Computed values

r²SCAN run on amorphous GaZnO_x (Ga/Zn = 2/1), O atom (bonded to 3 Ga and 1 Zn; 3.63 Å from the defect) at interstitial H (charge +1; as a hydroxyl; nearest metals Ga at 2.4 Å, Zn at 2.5 Å, Ga at 2.5 Å, Ga at 2.6 Å and Zn at 3.3 Å) (remark: such values missed their lab check; a learned potential made the glass) finished: C_Q(¹⁷O) = -2.72 MHz, asymmetry η_Q of the quadrupole coupling tensor = 0.80
rev-vdW-DF2 run on C2H5 adsorbed on Ru(0001) precovered with 2,3-dimethylbutadiene at 1.3 molecules per nm², 1.59 nm² cell, dmbd: 2,3-dimethylbutadiene (remark: this method missed its lab check on clean surfaces) finished: formation energy ΔE_f with respect to gaseous CH4 and H2 = 0.91 eV
r2SCAN+rVV10 run on adsorbate-free GaP(110), etch step *GaF2 + F2(g) → *GaF2-F + F (on 1 P), where F is shared with Ga (F2 splitting its F-F bond; once the site has reacted with 2 F2), periodic slab with a lateral area of 1.25 nm² (remark: its k-points omit Γ, so the gap may be too wide) finished: vacuum-referenced highest occupied eigenvalue of the slab prior to the step = -6.63 eV, vacuum-referenced lowest unoccupied eigenvalue of the slab prior to the step = -4.75 eV
r2SCAN+rVV10 run on Q³ α-cristobalite SiO2(101) surface (4.9 SiOH nm⁻²), band of the Mo-O stretch of O bonded to Mo (one mode per cell) at the reacting site after the step O-MoOCl3* + NH3 → O-MoOCl2(NH2)* + HCl (earlier: MoOCl4 binds at O-H and loses Cl as HCl), lateral cell size 1.6 nm² (remark: not checked against measurements; the product may have lower forms) finished: integrated IR absorption intensity per cell, polarised along the surface normal = 0.3 km/mol